First-principles data

## CH₂C(CH)CH on Ru/Si-terminated RuSi(110) (CsCl prototype)
r2SCAN+rVV10//rev-vdW-DF2 results
remark: the same calculation in rev-vdW-DF2 missed its lab check
formation energy w.r.t. CH₄(g) + H₂(g): 5.45 eV

## SiHF on Ru(0001)
rev-vdW-DF2 results
remark: this method missed its lab check; a bond is so stretched that an adsorbate may be little more than its pieces; some starts fell apart, so it may be short-lived
reaction energy to form it from the gases HF, SiH₄ and H₂: -3.17 eV

## Ti(HF)(NH)F₂ on N/Ti-terminated TiN(100)
optB88-vdW//rev-vdW-DF2 results
remark: the same calculation in rev-vdW-DF2 missed its lab check; some starts fell apart, so it may be short-lived
formation energy relative to Ti(s), HF(g), NH₃(g) and H₂(g): -5.94 eV

## CH₂CCHC on Al-terminated θ-CuAl₂(001)
RPBE//rev-vdW-DF2 results
remark: the same calculation in rev-vdW-DF2 missed its lab check; the surface itself rearranges
formation energy w.r.t. CH₄(g) + H₂(g): 5.97 eV

## O-site F dopant in amorphous InGaZnO (In/Ga/Zn = 2/1/2), at an O site originally bonded to Ga at 1.78 Å, Ga at 1.91 Å, In at 2.15 Å, Fermi level at the conduction band minimum, against ½F2 and ½O2
HISS results
remark: a learned potential made the glass; not checked against measurements; one site in one model
formation energy in charge state +1: -0.86 eV
formation energy in charge state -1: 1.02 eV

## O at an interstitial site in amorphous In-Zn oxide (In:Zn = 1:2 at. ratio), at a site where it rests at charge 0 as a peroxide ion, with O bonded to In at 2.18 Å, In at 2.23 Å, In at 2.32 Å, and O bonded to Zn at 2.02 Å, Zn at 2.05 Å, Zn at 2.27 Å, Fermi level at the conduction band minimum, against ½O2
DD-PBE0 results
remark: a learned potential made the glass; not checked against measurements, and a related check on crystals missed; one site in one model; includes a lasting rearrangement of the glass
formation energy in charge state 0: 0.72 eV

## interstitial molecular N₂ in amorphous indium gallium oxide (In:Ga = 1:5), at a site beside a void where it rests at charge 0 as an N2 molecule, with N bonded to no metal, and N bonded to no metal, Fermi level at the conduction band minimum, against N2 gas
HSE06 (relaxed in HSE06) results
remark: a learned potential made the glass; not checked against measurements; without dispersion; one site in one model
formation energy in charge state 0: 1.93 eV

## CCO on Mo(110) with 10.7 preadsorbed O atoms per nm², 1.12 nm² cell
optB88-vdW//rev-vdW-DF2 results
remark: the same calculation in rev-vdW-DF2 missed its lab check on clean surfaces; the layer has a lower arrangement that the search missed
reaction energy to form it from the gases CH₄, H₂O and H₂: 2.16 eV
ΔΔE_ads vs. clean surface (positive = weaker binding): 0.21 eV